| formula | symmetry | theory | formation energy [eV per atom] |
|---|---|---|---|
| Pd2GaAl2 | P-3m1, No. 164 | r²SCAN | -0.7 |